compound  case  method  QTAIM charge of the K atom with the defect in the -1 charge state [e]  QTAIM charge of the K atom with the defect in the -3 charge state [e]
cubic perovskite SrTiO3  K on Ti's site  r2SCAN  0.78  0.75